{"formula": "a free-standing (-101) film of 8 cation layers cut from monoclinic (P21/c) HfO2", "case": "in-plane lattice relaxed, with areas as cut, bare", "xc": "r²SCAN+rVV10", "remark": "not checked against measurements", "surface formation energy (mean of both faces) [J/m²]": 1.77, "energy with respect to the bulk monoclinic (P21/c) phase [meV per cation]": 478.5, "abs. face-to-face vacuum-level offset [eV]": 0.00}
{"formula": "a free-standing (010) film of 6 cation layers cut from monoclinic (P21/c) ZrO2", "case": "with 4 H2O taken up on each face per 27 Å² cell", "xc": "one-shot HSE06 on r²SCAN+rVV10 orbitals and geometries", "remark": "the same calculation in r2SCAN+rVV10 missed its lab check", "surface formation energy (mean of both faces, relative to the crystal and free H2O at 0 K) [J/m²]": -0.71, "ΔE per adsorbed H2O with respect to the clean film (negative when adsorption is favored) [eV]": -0.838}
{"formula": "a free-standing (100) film of 6 cation layers cut from polar orthorhombic (Pca21) Hf0.5Zr0.5O2", "case": "polar axis c, Hf and Zr in alternate planes, with 1 × (O replaced by 2 Cl) on each face per 26 Å² cell", "xc": "PBEsol on r²SCAN+rVV10 geometries", "remark": "not checked against measurements", "surface formation energy (mean of both faces, relative to the crystal and free HCl and H2O at 0 K) [J/m²]": 1.01, "energy above the monoclinic bulk (space group P21/c), with HCl and H2O referenced to the free molecules at 0 K [meV per cation]": 324.1, "parent-crystal ΔE vs. bulk monoclinic (P21/c) [meV per cation]": 55.2, "ΔE per O → 2 Cl exchange vs. the bare slab (HCl in, H2O out, negative if favorable) [eV]": -0.844, "electron potential energy in vacuum outside the positive polar surface minus that outside the negative one [eV]": -0.28}